DFT results

a rocksalt potassium fluoride(001) slab (slab thickness = 5.4 Å) was studied in PBE+D3, where its EA equals 0.7 eV.
Within r2SCAN+rVV10, the point defect V(Ru)⁰ in orthorhombic Al3 Co1 Ru2 in Cmmm, orthorhombic (24-site supercell) (remark: doubtful) is found to have a density of electronic states g(E) within roughly 0.4 eV on either side of the Fermi level of 0.494 states/eV per atom.
The point defect Pt(Mn) in orthorhombic F2 Li3 Mn1 O2 in Cmmm, orthorhombic (1-in-4 replacement) was studied in PBE+U, where its total spin moment per cell equals 3 μ_B and its largest on-site spin moment equals 3.836 μ_B.
The point defect V(Zr)⁰ (site 2 of 3) in trigonal C2 Si1 Zr1 in P3m1, trigonal (36-site supercell) was studied in PBEsol, where its average outward breathing displacement of the defect's nearest neighbours equals 0.070 angstrom and its maximum atomic displacement in the host lattice equals 0.191 angstrom.
Within PBEsol, monoclinic Ge1 Si5 in C2/m, monoclinic is found to have a length of lattice vector a of 14.36 angstrom, a b of 3.852 angstrom and a lattice parameter c of 9.216 angstrom.
Within LDA, tetragonal Ag1 Pt1 in P4/mmm, tetragonal (remark: doubtful: it includes the strain energy of another functional's geometry) is found to have a mixing enthalpy (reference states: Ag and Pt, both in space group Fm-3m) of 57.28 meV atom⁻¹.
Within rSCAN, the (10-10) surface of Cu2InGaO4 in P-3m1 (5.4 Å film) (remark: doubtful: it includes the strain energy of another functional's geometry) is found to have a surface energy per unit area of 0.8 J/m2.
Within r2SCAN+D3(BJ), a sheet of BiSbSeTe2 in C2/m (2 layers) is found to have a harmonic mean of the directional hole effective masses of 0.420 m0.